Computed values

Calculations on A15 Mo3Si (Pm-3n) with SevenNet-0 (machine-learned potential) (remark: without LO-TO splitting) yield a top optical phonon of 311 cm⁻¹.
With HSE06, we obtain for AlIn3As3Sb (Pmm2) (at p = 1.5 GPa) (remark: without LO-TO splitting) a top optical phonon of 349 cm⁻¹.